Simulation summary

Q: What does RPBE on rescaled r²SCAN geometries give for an excess hydrogen atom in a-Ru72B28 (one cell, deepest site, neighbors: Ru (1.81 Å), Ru (1.88 Å), Ru (1.93 Å), Ru (2.16 Å), ZPE excluded) (remark: the same calculation in r2SCAN missed its lab check on diffusion barriers; a learned potential made the glass)?
A: The solution energy at the most stable site (per atom, from H2 gas) is 0.15 eV.